Simulation summary

Q: What does DFT-r2SCAN give for tetragonal NbYbO4 (space group No. 141)?
A: The second-order elastic constant C44 is 17.93 GPa, the ν_VRH is 0.384, the polycrystalline longitudinal sound velocity is 5.531 km s⁻¹, the speed of sound (shear waves, polycrystal) is 2.405 km s⁻¹ and the Debye temperature from elastic constants is 336.1 K.

Q: What does MACE-MPA-0 (machine-learned potential) give for rhombohedral SnInBr3 (space group No. 148)?
A: The second-order elastic constant C44 is 4.92 GPa, the ν_VRH is 0.382, the polycrystalline longitudinal sound velocity is 1.833 km s⁻¹, the speed of sound (shear waves, polycrystal) is 0.801 km s⁻¹ and the Debye temperature from elastic constants is 77.82 K.

Task: estimate the PET-OMAD-S (machine-learned potential) result for tetragonal GaSrBa2 (space group No. 123).
Answer: second-order elastic constant C44 11.48 GPa, ν_VRH 0.203, polycrystalline longitudinal sound velocity 2.611 km s⁻¹, speed of sound (shear waves, polycrystal) 1.594 km s⁻¹ and Debye temperature from elastic constants 149.4 K

Q: What does DFT-PBEsol give for Rb2LiTiCl6 (space group P-3m1)?
A: The second-order elastic constant C44 is 0.84 GPa, the max. atomic spin moment m_s is 0.821 μB and the ν_VRH is 0.362.

Task: estimate the PET-OMat-S (machine-learned potential) result for trigonal Cu5NiRu2 (space group No. 156).
Answer: second-order elastic constant C44 54.70 GPa, ν_VRH 0.325, polycrystalline longitudinal sound velocity 5.258 km s⁻¹, speed of sound (shear waves, polycrystal) 2.678 km s⁻¹ and Debye temperature from elastic constants 386.2 K

Q: What does PET-OMAD-S (machine-learned potential) give for tetragonal AlInPd2Ba (space group No. 129)?
A: The second-order elastic constant C44 is 19.85 GPa, the ν_VRH is 0.386, the polycrystalline longitudinal sound velocity is 3.619 km s⁻¹, the speed of sound (shear waves, polycrystal) is 1.560 km s⁻¹ and the Debye temperature from elastic constants is 186.9 K.

Q: What does MACE-MPA-0 (machine-learned potential) give for rhombohedral AlIn6P2As5 (space group No. 160)?
A: The second-order elastic constant C44 is 20.07 GPa, the ν_VRH is 0.324 and the empirically predicted hardness H_V is 3.533 GPa.

Task: estimate the SevenNet-0 (machine-learned potential) result for tetragonal Ga2GeSe (space group No. 122).
Answer: second-order elastic constant C44 13.11 GPa, highest phonon frequency at q = 0 for the cell used in the calculation 203.7 cm-1, ν_VRH 0.357, polycrystalline longitudinal sound velocity 3.280 km s⁻¹, speed of sound (shear waves, polycrystal) 1.548 km s⁻¹ and Debye temperature from elastic constants 178.3 K

Q: What does DFT (LDA) give for rhombohedral Po2Bi2S (space group No. 166)?
A: The second-order elastic constant C44 is 29.24 GPa and the ν_VRH is 0.280.

Q: What does PET-OMAD-S (machine-learned potential) give for rhombohedral SnGe4S4Te (space group No. 160)?
A: The second-order elastic constant C44 is 35.72 GPa, the ν_VRH is 0.280, the polycrystalline longitudinal sound velocity is 3.794 km s⁻¹, the speed of sound (shear waves, polycrystal) is 2.099 km s⁻¹ and the Debye temperature from elastic constants is 250.2 K.

Task: estimate the PET-MAD-S 1.6 (machine-learned potential) result for trigonal Ga6SbAs5 (space group No. 157).
Answer: second-order elastic constant C44 32.11 GPa, ν_VRH 0.235, empirically predicted hardness H_V 5.913 GPa, polycrystalline longitudinal sound velocity 4.610 km s⁻¹, speed of sound (shear waves, polycrystal) 2.712 km s⁻¹ and Debye temperature from elastic constants 311.2 K

Task: estimate the PET-MAD-S 1.6 (machine-learned potential) result for InAl3N2P2 (space group P3m1).
Answer: second-order elastic constant C44 47.93 GPa, ν_VRH 0.293, empirically predicted hardness H_V 7.647 GPa, polycrystalline longitudinal sound velocity 6.814 km s⁻¹, speed of sound (shear waves, polycrystal) 3.689 km s⁻¹ and Debye temperature from elastic constants 487.0 K